the gas-phase reaction AsH → As + H by a collision-limit estimate on CCSD(T)//PBE0-D3(BJ) (remark: not checked against measurements) → log10 of the upper limit to the high-pressure-limit rate constant (s⁻¹) at 200 °C -14.4, log10 of the upper limit to the high-pressure-limit rate constant (s⁻¹) at 300 °C -9.3, log10 of the upper limit to the high-pressure-limit rate constant (s⁻¹) at 400 °C -5.7